{"formula": "Pb₄Cd₂S₃Se₃", "sg": "C2/m, No. 12", "xc": "HSE12s+SOC", "calculated smallest direct gap [eV]": 0.812}
{"formula": "CdTl₄P₄S", "sg": "R3m, No. 160", "xc": "r2SCAN", "remark": "without LO-TO splitting", "top optical phonon [cm⁻¹]": 307}
{"formula": "Rb2NaIrO6", "sg": "Fm-3m", "xc": "r2SCAN", "calculated smallest direct gap [eV]": 0.479}
{"formula": "LaAuS₂", "sg": "Pnnm, No. 58", "xc": "SevenNet-l3i5 (machine-learned potential)", "remark": "without LO-TO splitting", "top optical phonon [cm⁻¹]": 336}
{"formula": "Mg2Si2P3Bi", "sg": "C2", "xc": "HSE06", "calculated smallest direct gap [eV]": 1.429, "hole mass (harmonic mean over directions) [m_e]": 0.283}
{"formula": "Mg₂AsP₇", "sg": "P1, No. 1", "case": "(001) in-plane biaxial strain of -1%", "xc": "HSE06", "lowest optical phonon at the zone centre (negative if imaginary) [cm⁻¹]": 120.7}
{"formula": "NaTlSeTe", "sg": "I2₁2₁2₁, No. 24", "case": "keeping the NaInSeTe lattice", "xc": "r2SCAN", "remark": "without LO-TO splitting", "top optical phonon [cm⁻¹]": 207}
{"formula": "In5GaSe3S3", "sg": "P3m1", "case": "+0.75% biaxial strain in the (0001) plane", "xc": "r2SCAN+D3(BJ)", "volume [Å³ per atom]": 27}
{"formula": "CaN₂Cl₂", "sg": "C2/m, No. 12", "case": "(001) in-plane biaxial strain of +2.4%", "xc": "r2SCAN+D3(BJ)", "calculated smallest direct gap [eV]": 6.159}
{"formula": "SnGe", "sg": "P-3m1", "case": "at 1 GPa", "xc": "WC", "calculated band gap [eV]": 0.0}
{"formula": "dimanganese phosphide", "sg": "P4/nmm, No. 129", "xc": "LDA", "remark": "not the ground state; doubtful: it includes the strain energy of another functional's geometry", "energy of formation [eV per atom]": -0.4}
{"formula": "YLuInF₇", "sg": "Amm2, No. 38", "xc": "r2SCAN", "energy of formation [eV per atom]": -3.9}
{"formula": "manganese aluminum", "sg": "Pm-3m, No. 221", "case": "(111) in-plane biaxial strain of -1%", "xc": "LDA", "lowest optical phonon at the zone centre (negative if imaginary) [cm⁻¹]": 347.6}
{"formula": "KBiSe₂", "sg": "R3m, No. 160", "case": "under an applied pressure of 3 GPa", "xc": "r2SCAN", "change in volume [%]": -6.902}
{"formula": "CsK₃H₄", "sg": "I4/mmm, No. 139", "case": "(001) in-plane biaxial strain of +0.8%", "xc": "PET-OMat-S+D3(BJ) (machine-learned potential)", "volume [Å³ per atom]": 25}
{"formula": "Ba₂GaNbO₆", "sg": "Fm-3m, No. 225", "xc": "HSE06", "remark": "doubtful: it includes the strain energy of another functional's geometry", "energy of formation [eV per atom]": -2.8}